Computed values

compound, system, functional, remark, "ΔE_B(O 1s, initial state) with respect to the pristine-film O average [eV]", "O 1s BE shift (initial state only, same atom, defective minus pristine) [eV]"
amorphous InGaZnO4 cooled from the melt at 3 K/ps, "O atom (of a hydroxyl; neighbours Zn at 1.94 Å (which has 5 O), In at 2.41 Å (5 O); H at 0.971 Å; 0.97 Å from the defect) at interstitial H (charge -1; as a hydroxyl; nearest metals Zn at 2.3 Å, Ga at 2.3 Å, In at 2.5 Å, Ga at 2.8 Å and In at 2.8 Å)", r2SCAN, "not checked against measurements; a learned potential made the glass; it may ionize in a larger cell; metals trap two of the electrons, and in HSE06 such forms are almost never as stable as charge +1; without the cell's charged background, about 0.2 eV higher per unit of positive charge; with the core hole its sign may differ", -0.01, 0.11